[HSE06] VWCN (space group Pm), on the lattice of TaWCN: DOS within ~0.2 eV of E_F = 0.075 states/eV per atom